crystal	symmetry	theory	net magnetic moment [μB per atom]
LaCrTeO6	P-31c, #163	r2SCAN+U	0.00